Computed values

## Ca1 Mg1 Pd1 in Pnma, orthorhombic, (112) face
DFT-r2SCAN results
work function: 3.36 eV